{"compound": "Si-O bond breaking by aqueous F⁻/NH4⁺ etchant in the Si(CH3)(OH)2-OSi(OH)3 cluster model of low-k carbon-doped oxide", "system": "microsolvated by 3 additional H2O, c(preassociated etchant) = 1 mol/L, associative path", "method": "PBE0-D3(BJ)/SMD//B3LYP-D4", "remark": "this method missed its lab check; the change with temperature is unreliable", "log10 of the Eyring rate constant per bond (s⁻¹) at 80 °C and 1 M preassociated etchant": 2.4}
{"compound": "α-cristobalite SiO2(101) with 4.9 single silanols per nm²", "system": "band of the bend of OH bonded to Si (mixed with the Si-O stretch of OH bonded to Si; the 4th highest in wavenumber of 4 such; one mode per cell) at the reacting site after the step O-Ru(C5H5)* + HCOOH → O-Ru(O2CH)* + CpH (earlier: RuCp2 binds at O-H and loses Cp as CpH), 1.6 nm² cell", "method": "DFT-PBEsol", "remark": "such values missed their lab check in r2SCAN+rVV10; the product may have lower forms", "harmonic frequency [cm⁻¹]": 857}
{"compound": "a 2-atom Mg cluster on bare C54-TiSi2(001)", "method": "r²SCAN+rVV10", "remark": "the thin slab distorts; the surface is metastable, as it has a lower form; this method missed its lab check; reactions weren't searched for, so a lower one may exist", "ΔE (surface-bond-breaking vs lowest-energy intact configuration) [eV]": -0.98}
{"compound": "HZO (HfZrO4)", "space_group": "Pc, no. 7", "system": "Sr_Hf–Sr_Hf pair, polar orthorhombic phase, Hf and Zr in alternate (001) planes, charge -1, spin 1/2, about C1 symmetry, nucleus: Zr with 7 O at 2.03 to 2.38 Å, 2.11 Å from the atom with the most spin", "method": "hybrid DFT (HSE06)", "remark": "this charge is never the stable one", "net unpaired spin inside the atomic Voronoi polyhedron [electrons]": -0.013, "site-projected net spin of s character (PAW sphere) [electrons]": -0.003, "l = 1 component of the spin population in the atom's PAW sphere [electrons]": -0.001, "d-orbital spin population in the atom's PAW sphere [electrons]": -0.010}